rev-vdW-DF2 run on trigonal SbSeCl (No. 156) finished: atomic volume = 28 Å³/atom